Zn2Co4HfGe [P4/mmm] | MACE-MPA-0 (machine-learned potential) (remark: without LO-TO splitting) | highest optical phonon frequency at Γ 267 1/cm
Ni3Pt4Ir2Fe3 [P2/m] | PET-OMat-S (machine-learned potential) (remark: without LO-TO splitting) | highest optical phonon frequency at Γ 238 1/cm
SrBaTe2O8 [P-3m1] | SevenNet-0 (machine-learned potential) (remark: without LO-TO splitting) | highest optical phonon frequency at Γ 801 1/cm
AgPt2Fe [P4/mmm] | SevenNet-0 (machine-learned potential) (remark: without LO-TO splitting) | highest optical phonon frequency at Γ 238 1/cm